compound & symmetry & case & theory & remark & result & experimental value \\
\hline
Fe15Pd & Pm-3m & neutral Pd_Fe defect (site 1 of 4), Fe-rich case, periodic cell with 32 atoms & r2SCAN & - & formation energy E_f 0.43 eV & - \\
ordered Cu2HgSi0.5Ge0.5S2Se2 & P1 & - & PBEsol & - & volume per atom 20.9 A^3/atom & - \\
Mg3Al2GeO8 & Cm & neutral V_O defect (site 3 of 8), periodic cell with 28 atoms & RS-DDH & - & computed max. energy gap near EF 5.374 eV; computed gap between the highest occupied and lowest unoccupied levels 5.374 eV & - \\
CaNi3Cu2 & Cmmm & - & PBEsol & - & volume per atom 13.6 A^3/atom & - \\
rhombohedral perovskite praseodymium aluminate & - & - & HSE06 & - & maximum site-projected spin moment 1.918 Bohr magnetons & - \\
WPt5 & R32 & neutral V_Pt defect (next to 10 Pt and 2 W), W-rich case, periodic cell with 24 atoms & r2SCAN & - & formation energy E_f 0.89 eV & - \\
La3Cu8Zn & P3m1 & neutral La_Cu defect (next to 6 Cu and 6 La), periodic cell with 36 atoms & r2SCAN & - & density of states within about 0.4 eV of the Fermi energy 0.531 states/eV per atom & - \\
AgBS2 & - & (001) film, about 9 Å thick (on the ordered crystal's own axes), with Se for the outermost S & r2SCAN & - & ionization energy 6.14 eV & - \\
elpasolite Rb2NaCuF6 & - & - & PBEsol & - & D_calc 4.181 g/cm3; mean distance to the closest neighbouring atom 2.165 Å; a-axis lattice constant 8.388 Å; average nearest-neighbor distance around Rb (CN = 12) 2.971 Å & a = 8.368 Å (cubic elpasolite) \\
AgRh5Se8 & F-43m & - & LDA & - & E_f -0.35 eV atom⁻¹ & - \\
Sr2Ir & Fm-3m & - & r2SCAN & - & density of states within about 0.2 eV of the Fermi energy 0.886 states/eV per atom; ⟨vF⟩ 3.569 10⁵ m/s & - \\
ordered Sr2Sn0.5Si0.5O4 & F222 & - & r2SCAN+rVV10 & doubtful: it includes the strain energy of another functional's geometry & E_f -2.94 eV atom⁻¹ & - \\